clean Ir(111), surface Ir atom (bonded to 9 Ir, and to Cl and Si of the adsorbate; 0.1 Å above the adsorbate-free surface's top heavy atom) beside intact adsorbed SiCl2, 0.98 nm⁻² coverage | RPBE ΔSCF on r2SCAN+rVV10 geometries (remark: its lab check passed, but had no case like this; at best metastable, as a reacted form is lower) | Ir 4f7/2 core-level binding energy relative to EF (calibrated against one experimental peak) 60.51 eV | Ir 4f7/2 binding energy shift relative to the substrate peak -0.30 eV